Within PBE+D3(BJ), MgSn₅O₆ (No. 8) is found to have an average electron effective mass of 0.32 m0.
Within r²SCAN, a sheet of MoSeTe (R3m) (2 layers) is found to have an average electron effective mass of 0.58 m0.
Ti₄Co₃IrSb₄ (No. 215) was studied in PBEsol, where its average electron effective mass equals 1.76 m0.
Li₂HgI₄ (No. 111) was studied in PBE+D3(BJ), where its average electron effective mass equals 0.23 m0.